First-principles data

Calculations on an In atom (bonded to 6 O at 2.06 to 2.50 Å) in amorphous form of InGaZnO4 (melt-quench model no. 7, without defects) with HSE06 on r2SCAN geometries (remark: such values missed their lab check, which had only other elements; a learned potential made the glass) yield a quadrupole coupling C_Q of ¹¹⁵In of 332 MHz.